{"compound": "tetragonal HfTa4C5", "space_group": "I4/m", "system": "(001) surface plane, t_film = 6.7 Å", "method": "HSE06", "remark": "doubtful: it includes the strain energy of another functional's geometry", "surface energy [J/m2]": 1.70}
{"compound": "trigonal Y2ScN3", "space_group": "P-3m1", "system": "(11-20) surface plane, t_film = 5.0 Å", "method": "HSE06", "surface energy [J/m2]": 2.77}
{"compound": "tetragonal Mg4SnSb", "space_group": "P4/mmm", "system": "(101) surface plane, t_film = 7.8 Å", "method": "r2SCAN", "surface energy [J/m2]": 0.41}
{"compound": "tetragonal MgAuZn2", "space_group": "I-4m2", "system": "(100) surface plane, t_film = 6.1 Å", "method": "rev-vdW-DF2", "remark": "doubtful: it includes the strain energy of another functional's geometry", "surface energy [J/m2]": 1.02}
{"compound": "tetragonal W4Rh5Zn", "space_group": "P4/mmm", "system": "(110) surface plane, t_film = 3.9 Å", "method": "PBEsol", "surface energy [J/m2]": 3.02}
{"compound": "PdCuGa", "space_group": "I4mm", "system": "(100) surface, 7.7 Å film", "method": "r2SCAN", "surface energy [J/m2]": 1.46}
{"compound": "tetragonal Ru2AlSi", "space_group": "P4/mmm", "system": "(110) surface plane, t_film = 4.1 Å", "method": "r2SCAN", "surface energy [J/m2]": 2.41}
{"compound": "rhombohedral Sc4Au2AgGa", "space_group": "R-3m", "system": "(11-20) surface plane, t_film = 11.9 Å", "method": "vdW-DF-C09", "remark": "doubtful: it includes the strain energy of another functional's geometry", "surface energy [J/m2]": 1.58}
{"compound": "hexagonal Hf2Zr7", "space_group": "P-62m", "system": "(10-10) surface plane, t_film = 22.4 Å", "method": "PBEsol", "surface energy [J/m2]": 1.83}
{"compound": "trigonal MgCd2ZnSe4", "space_group": "P3m1", "system": "(11-20) surface plane, t_film = 10.5 Å", "method": "r2SCAN+D3(BJ)", "remark": "doubtful: it includes the strain energy of another functional's geometry", "surface energy [J/m2]": 0.47}
{"compound": "CdHgSeTe", "space_group": "R3m", "system": "(11-20) surface, 6.7 Å film", "method": "r2SCAN", "surface energy [J/m2]": 0.23}
{"compound": "tetragonal Sc2MnGe2", "space_group": "P4/mbm", "system": "(100) surface plane, t_film = 9.8 Å", "method": "PBEsol", "remark": "not the ground state", "surface energy [J/m2]": 1.86}